According to PBEsol, wurtzite GaN with Zn on 16.7% of the cation sites and Si on 16.7% of the cation sites (stress-free, one quasi-random Ga32Zn8Si8N48 cell, lowest unconstrained path found for polarization reversal in 48 formula units) (remark: not checked against measurements) has a polarization reversal barrier of 106.8 meV per formula unit.
At the LDA level, polar o-Hf0.5Zr0.5O2 (Pca2_1) with a cation sublattice that is 12.5% Nb and 3.12% vacant, the vacancies compensating the Nb (σ = 0, Zr14Hf13Nb4O64 SQS (one configuration), homogeneous P reversal through Pbcm, O anions traversing the metal planes) (remark: not checked against measurements) shows a polarization reversal barrier of 145.4 meV per formula unit, a reaction energy of polarization switching, E_final − E_initial, without dopant rearrangement of 2.3 meV per formula unit and a ½ΔP on switching, c-axis component of 65.9 μC cm⁻².